Compound & Space group & Theory & Remark & Magnetic moment [μB/atom] \\
\hline
KBi$_2$SbO$_6$ & R3 & r2SCAN meta-GGA & - & 0.00 \\
SnOF$_2$ & C2/c & r2SCAN+rVV10 & - & 0.00 \\
TlCuHfSe$_3$ & Cmcm & r2SCAN meta-GGA & - & 0.00 \\
Li2MgSi & P63/mmc & r2SCAN meta-GGA & - & 0.00 \\
WRe & Pm$\bar{3}$m & r2SCAN meta-GGA & - & 0.00 \\
TlLaS$_2$ & R$\bar{3}$m & r2SCAN+rVV10 & - & 0.00 \\
SrHgC$_4$ & P6/mmm & r2SCAN+rVV10 & - & 0.00 \\
ThBiSb & I4/mmm & r2SCAN meta-GGA & - & 0.00 \\
KAuSe & Cmme & r2SCAN+rVV10 & - & 0.00 \\
Sr2NI & P-3m1 & r2SCAN+rVV10 & - & 0.00 \\
Y$_3$Ru$_2$Ge$_3$ & Cmcm & r2SCAN meta-GGA & - & 0.00 \\
Na16PdO7 & Fm-3m & r2SCAN meta-GGA & - & 0.00 \\
Ca$_3$Sn$_2$Ge$_3$ & Cmcm & r2SCAN+rVV10 & - & 0.00 \\
Pb$_5$Bi$_2$S$_8$ & P$\bar{3}$m1 & r2SCAN+rVV10 & - & 0.00 \\
ThB$_2$ (thorium diboride) & P6/mmm & DFT (PBEsol) & - & 0.00 \\
K$_2$CaHg & Pbcm & r2SCAN+rVV10 & - & 0.00 \\
LiCrS$_2$ & I4$_1$/amd & r2SCAN meta-GGA & - & 0.00 \\
Zr$_3$NiO & Cmcm & r2SCAN meta-GGA & - & 0.00 \\
NdNiAs2 & P4/nmm & r2SCAN meta-GGA & 4f moments left out & 0.00 \\
KTaO$_3$ (KTO) & Fd$\bar{3}$m & r2SCAN meta-GGA & - & 0.00 \\
TlBa$_2$TeO$_6$ & R$\bar{3}$ & r2SCAN meta-GGA & - & 0.00 \\
MgHfF$_6$ & R$\bar{3}$ & r2SCAN+rVV10 & - & 0.00 \\
Hg$_2$PdF$_4$ & Immm & rev-vdW-DF2 & - & 0.00 \\
Li$_3$SrGeN$_2$ & P2$_1$/m & DFT (PBEsol) & - & 0.00 \\